Computed values

formula & symmetry & case & functional & remark & lowest E_f (antisite pair) [eV] \\
\hline
ZrIr₂In₇ & I4/mmm, No. 139 & - & DFT-r2SCAN & - & 0.53 \\
LaMg₂Ni & Cmcm, No. 63 & - & DFT-r2SCAN & - & 1.23 \\
monoclinic double perovskite Sr₂SmNbO₆ & - & - & DFT-r2SCAN & - & 0.72 \\
β-Y₅Mg₂₄ & - & - & DFT-r2SCAN & - & 0.31 \\
Ru3Al2Si4 & Cmcm & - & DFT-r2SCAN & - & 0.34 \\
Mn2Pd3 & I4/mmm & - & DFT-r2SCAN & - & 0.57 \\
Sb₄Te₂S & R-3m, No. 166 & - & r2SCAN+rVV10 & - & 0.38 \\
Mn₂Si & I4/mmm, No. 139 & - & DFT-r2SCAN & - & 0.55 \\
CsMn₂P₂ & I4/mmm, No. 139 & - & DFT-r2SCAN & another defect is cheaper & 5.03 \\
CaZrP2 & I41/amd & elements: metals & DFT-r2SCAN & - & -0.18 \\
ScRhSb & F-43m, No. 216 & - & DFT-r2SCAN & - & 1.97 \\
Mn₆AlGe & P4/mmm, No. 123 & - & DFT-r2SCAN & - & 0.24 \\
Co₄GaGe₃ & R3, No. 146 & - & DFT-r2SCAN & - & 0.03 \\
Ta₅Al₃C & P6₃/mcm, No. 193 & - & DFT-r2SCAN & - & 2.43 \\
MnNi₃Ge₂ & P6₃/mmc, No. 194 & - & DFT-r2SCAN & - & 0.65 \\
chalcopyrite-type zinc silicon phosphide & - & - & DFT-HSE06 & - & 1.44 \\
CuZn3InS5 & C2221 & elements: metals & r2SCAN+rVV10 & - & 0.29 \\
ZrTi2Te & I-4 & elements: metals & DFT-r2SCAN & - & 0.11 \\
Sc₃AgN & Imma, No. 74 & elements: metals & DFT-r2SCAN & - & 3.95 \\
LaPtIn & P-62m, No. 189 & - & DFT-r2SCAN & - & 1.60 \\
MgGa₂SnN₄ & Pmn2₁, No. 31 & elements: metals & DFT-r2SCAN & - & 0.33 \\
CeMn2Si2 & I4/mmm & - & DFT-r2SCAN & - & 1.09 \\
epsilon-tricopper antimonide & Pmmn, No. 59 & - & DFT-r2SCAN & - & 0.85 \\
ullmannite-type NiSbSe & - & - & DFT-r2SCAN & another defect is cheaper & 3.45 \\